We ran r2SCAN+rVV10 on a short-circuited TaN(111)/Hf0.5Zr0.5O2(001)/TaN(111) capacitor with a polar Pca2_1 film and Ta-terminated electrodes (8 cation planes thick, ordered alloy, rock-salt TaN strained to fit the film, abrupt single-domain model, polarization counted from cubic fluorite, with 1/2 O removed and 1/2 F added for each outermost cation at its top interface, polarized toward the top interface, planes counted from the interface that the polarization points away from) (remark: not checked against measurements; an electrode reconstructed) and found that its out-of-plane polar cation-anion offset in cation plane 2 is 0.31 Å, its out-of-plane polar cation-anion offset in cation plane 3 is 0.32 Å, its out-of-plane polar cation-anion offset in cation plane 4 is 0.32 Å, its out-of-plane polar cation-anion offset in cation plane 5 is 0.32 Å, its out-of-plane polar cation-anion offset in cation plane 6 is 0.33 Å and its out-of-plane polar cation-anion offset in cation plane 7 is 0.32 Å.

We ran r2SCAN+rVV10 on a short-circuited RuO2(100)/Hf0.5Zr0.5O2(001)/RuO2(100) capacitor with a polar Pca2_1 film and O-terminated electrodes (8 cation planes thick, ordered alloy, rutile RuO2 strained to fit the film, abrupt single-domain model, polarization counted from cubic fluorite, with 1/2 O removed and 1/2 N added for each outermost cation at its top interface, polarized toward the top interface, planes counted from the interface that the polarization points away from) (remark: not checked against measurements; an electrode reconstructed; the film became distorted at an interface) and found that its out-of-plane polar cation-anion offset in cation plane 2 is 0.08 Å, its out-of-plane polar cation-anion offset in cation plane 3 is 0.17 Å, its out-of-plane polar cation-anion offset in cation plane 4 is 0.17 Å, its out-of-plane polar cation-anion offset in cation plane 5 is 0.18 Å, its out-of-plane polar cation-anion offset in cation plane 6 is 0.18 Å and its out-of-plane polar cation-anion offset in cation plane 7 is 0.18 Å.